Calculated properties

r2SCAN+rVV10 run on AgPb4O4Cl (P4/n) finished: Ag root mean square displacement (1D RMSD) at 0 K = 0.048 Å, Pb root mean square displacement (1D RMSD) at 0 K = 0.037 Å, O root mean square displacement (1D RMSD) at 0 K = 0.066 Å, Cl root mean square displacement (1D RMSD) at 0 K = 0.064 Å
r2SCAN+U run on LaCr3(BO3)4 (R32) finished: La root mean square displacement (1D RMSD) at 0 K = 0.035 Å, Cr root mean square displacement (1D RMSD) at 0 K = 0.036 Å, B root mean square displacement (1D RMSD) at 0 K = 0.050 Å, O root mean square displacement (1D RMSD) at 0 K = 0.055 Å
r2SCAN+U run on ZnNiMnF6 (P-31c) finished: Zn root mean square displacement (1D RMSD) at 0 K = 0.043 Å, Ni root mean square displacement (1D RMSD) at 0 K = 0.041 Å, Mn root mean square displacement (1D RMSD) at 0 K = 0.044 Å, F root mean square displacement (1D RMSD) at 0 K = 0.062 Å
r2SCAN+U run on MgFeSiO4 olivine finished: Mg root mean square displacement (1D RMSD) at 0 K = 0.051 Å, Fe root mean square displacement (1D RMSD) at 0 K = 0.042 Å, Si root mean square displacement (1D RMSD) at 0 K = 0.040 Å, O root mean square displacement (1D RMSD) at 0 K = 0.054 Å